Computed values

## KAsF₆ in R3̄
a learned potential, harmonic, on a structure that the potential relaxed and DFT didn't results
lowest Γ-point optical phonon frequency from a machine-learned potential (negative if imaginary): 2 cm^-1
highest Γ-point phonon frequency without LO-TO splitting (machine-learning potential): 763 cm^-1
lowest cell-doubling zone-boundary phonon frequency (MLIP, imaginary modes shown as negative): -5 cm^-1
maximum phonon frequency (machine-learning potential): 781 cm^-1

## ZnPt3O6 in Cmmm
DFT-HSE06 results
theoretical minimum direct energy gap: 1.28 eV